First-principles data

r²SCAN gives triclinic Lu3NbO7 [P-1, triclinic] (remark: has imaginary modes) a most imaginary phonon frequency of -56 cm-1 and a highest phonon frequency of 878 cm-1. r²SCAN+rVV10 predicts that monoclinic FO3SbSe [P2_1/m, monoclinic] (remark: has imaginary modes) has a most imaginary phonon frequency of -67 cm-1, a highest phonon frequency of 860 cm-1 and a highest longitudinal phonon frequency at gamma of 860 cm-1. r²SCAN gives Cs2KBiF6 [Fm-3m] (remark: has imaginary modes) a most imaginary phonon frequency of -60 cm-1 and a highest phonon frequency of 467 cm-1. r²SCAN gives tetragonal Ba2Cu2La2O11Ti2 [P4/mmm, tetragonal] (remark: has imaginary modes) a most imaginary phonon frequency of -98 cm-1 and a highest phonon frequency of 805 cm-1. r²SCAN predicts that hexagonal O3PtSr [P6_3mc, hexagonal] (remark: has imaginary modes) has a most imaginary phonon frequency of -134 cm-1, a highest phonon frequency of 653 cm-1 and a highest longitudinal phonon frequency at gamma of 653 cm-1. r²SCAN predicts that orthorhombic BaMg2O7Ti2 [Imm2, orthorhombic] (remark: has imaginary modes) has a most imaginary phonon frequency of -155 cm-1, a highest phonon frequency of 796 cm-1 and a highest longitudinal phonon frequency at gamma of 783 cm-1. r²SCAN+rVV10 gives monoclinic Mn2Se6Ti [C2/m, monoclinic] (remark: has imaginary modes) a most imaginary phonon frequency of -102 cm-1. r²SCAN+rVV10 predicts that cubic Rb3Bi [Fm-3m] (remark: has imaginary modes) has a most imaginary phonon frequency of -10 cm-1, a highest phonon frequency of 90 cm-1 and a highest longitudinal phonon frequency at gamma of 83 cm-1. r²SCAN gives monoclinic Mg2Nb2O7 [C2/m, monoclinic] (remark: has imaginary modes) a most imaginary phonon frequency of -48 cm-1, a highest phonon frequency of 1010 cm-1 and a highest longitudinal phonon frequency at gamma of 1010 cm-1. r²SCAN predicts that h-O3W [P6_3/mcm, hexagonal] (remark: has imaginary modes) has a most imaginary phonon frequency of -144 cm-1, a highest phonon frequency of 1057 cm-1 and a highest longitudinal phonon frequency at gamma of 1057 cm-1. r²SCAN predicts that orthorhombic LaO9P3 [C222_1, orthorhombic] (remark: has imaginary modes) has a most imaginary phonon frequency of -17 cm-1, a highest phonon frequency of 1358 cm-1 and a highest longitudinal phonon frequency at gamma of 1353 cm-1. r²SCAN+rVV10 predicts that hexagonal NbSe2 [P6_3/mmc, hexagonal] (remark: has imaginary modes) has a most imaginary phonon frequency of -83 cm-1 and a highest phonon frequency of 310 cm-1. r²SCAN+U predicts that monoclinic KNiO8Tc2 [C2/m, monoclinic] (remark: has imaginary modes) has a most imaginary phonon frequency of -77 cm-1. r²SCAN+U predicts that monoclinic O8P2SrV [C2/m, monoclinic] (remark: has imaginary modes) has a most imaginary phonon frequency of -55 cm-1 and a highest phonon frequency of 1187 cm-1. r²SCAN+U predicts that orthorhombic BaCo4O7Y [Cmc2_1, orthorhombic] (remark: has imaginary modes) has a most imaginary phonon frequency of -52 cm-1 and a highest phonon frequency of 658 cm-1. r²SCAN+U gives tetragonal CuF6MgNi [P4_2nm, tetragonal] (remark: has imaginary modes) a most imaginary phonon frequency of -18 cm-1, a highest phonon frequency of 582 cm-1 and a highest longitudinal phonon frequency at gamma of 582 cm-1. r²SCAN+U predicts that Ca2FeTeO6 [P-1] (remark: has imaginary modes) has a most imaginary phonon frequency of -116 cm-1, a highest phonon frequency of 757 cm-1 and a highest longitudinal phonon frequency at gamma of 757 cm-1. r²SCAN+U gives triclinic CaCrLa2O6 [P-1, triclinic] (remark: has imaginary modes) a most imaginary phonon frequency of -71 cm-1 and a highest phonon frequency of 700 cm-1. r²SCAN gives orthorhombic GeO4Sr2 [Pnma, orthorhombic] (remark: has imaginary modes) a most imaginary phonon frequency of -82 cm-1, a highest phonon frequency of 860 cm-1 and a highest longitudinal phonon frequency at gamma of 860 cm-1. r²SCAN predicts that tetragonal F6Pb2Zn [P4_2/ncm, tetragonal] (remark: has imaginary modes) has a most imaginary phonon frequency of -62 cm-1 and a highest phonon frequency of 510 cm-1. r²SCAN predicts that delafossite-type CuN2Ta (remark: has imaginary modes) has a most imaginary phonon frequency of -77 cm-1 and a highest phonon frequency of 802 cm-1. r²SCAN gives monoclinic Ca2InO6Ru [C2/m, monoclinic] (remark: has imaginary modes) a most imaginary phonon frequency of -129 cm-1 and a highest phonon frequency of 758 cm-1. r²SCAN+rVV10 predicts that monoclinic F5KN2O2S [P2_1/m, monoclinic] (remark: has imaginary modes) has a most imaginary phonon frequency of -30 cm-1, a highest phonon frequency of 1466 cm-1 and a highest longitudinal phonon frequency at gamma of 1466 cm-1. r²SCAN predicts that Ba4Sc3O10 [I4/mmm] (remark: has imaginary modes) has a most imaginary phonon frequency of -88 cm-1.